hydroxyl-covered (-111) face of monoclinic-phase HfO<sub>2</sub> with 2.3 singly coordinated and 2.3 bridging OH species per nm², full inhibitor layer of aniline (bound by aniline + OH* → C6H6N* + H2O), 1.31 nm² cell, 4.6 molecules per nm² / r2SCAN+rVV10 (remark: the full layer is unfavourable at 200 °C and 100 Pa) / maximum pinhole diameter after loss of the most weakly bound molecule: 1.9 Å / fractional surface coverage by the molecules' van der Waals spheres: 0.99 / largest gap diameter: 0.2 Å / mean height of the topmost atoms of the molecules above the surface: 4.6 Å
distorted cubic TaN(100), bare, full inhibitor layer of (dimethylamino)trimethylsilane (bound by SiMe3(NMe2) → SiC5H14N* + ½ H2), 1.54 nm² cell, 1.9 molecules per nm² / r2SCAN+rVV10 (remark: its electronic state is in doubt) / maximum pinhole diameter after loss of the most weakly bound molecule: 5.1 Å / fractional surface coverage by the molecules' van der Waals spheres: 0.79 / largest gap diameter: 4.8 Å / mean height of the topmost atoms of the molecules above the surface: 5.0 Å
clean Mo(110), full inhibitor layer of hexanethiol (bound by HexSH → C6H13S* + ½ H2), 1.54 nm² cell, 5.9 molecules per nm² / r2SCAN+rVV10 / maximum pinhole diameter after loss of the most weakly bound molecule: 0.0 Å / fractional surface coverage by the molecules' van der Waals spheres: 1 / largest gap diameter: 0.0 Å / mean height of the topmost atoms of the molecules above the surface: 10.2 Å
TiN(111) ending in a complete oxygen layer at the would-be nitrogen sites, with every third O atom bonded to H, full inhibitor layer of 3-hexyne (bound by hexyne + H* → C6H11*), 1.62 nm² cell, 3.1 molecules per nm² / r2SCAN+rVV10 / maximum pinhole diameter after loss of the most weakly bound molecule: 2.4 Å / fractional surface coverage by the molecules' van der Waals spheres: 0.93 / largest gap diameter: 1.5 Å / mean height of the topmost atoms of the molecules above the surface: 5.3 Å
bare NiAl(110) surface, full inhibitor layer of butanethiol (bound by BuSH → C4H9S* + ½ H2), 0.92 nm² cell, 6.5 molecules per nm² / r2SCAN+rVV10 / maximum pinhole diameter after loss of the most weakly bound molecule: 1.6 Å / fractional surface coverage by the molecules' van der Waals spheres: 1 / largest gap diameter: 0.0 Å / mean height of the topmost atoms of the molecules above the surface: 7.5 Å